Calculated properties

| compound | symmetry | case | method | remark | quadrupole coupling eQVzz/h of ⁶⁹Ga [MHz] | net spin on the atom (in its Voronoi cell) [electrons] |
|---|---|---|---|---|---|---|
| wurtzite GaN | P63mc | Al on Ga's site next to interstitial N, charge +2, spin 1/2, about C1 symmetry, nucleus: Ga with 4 N at 1.94 to 1.96 Å, 3.95 Å from the atom with the most spin | PBEsol on HSE06 geometries | - | 6.05 | 0.000 |
| monoclinic InGaZnO₄ | #10 | S substituting for O, Ga and Zn ordered in rows, charge +3, spin 1/2, on the O site with 3 In and 1 Zn at a mean 2.12 Å, about C1 symmetry, nucleus: Ga with 5 O at 1.86 to 2.15 Å, 4.13 Å from the atom with the most spin | r2SCAN on HSE06 geometries | this charge is never the stable one | 9.16 | 0.000 |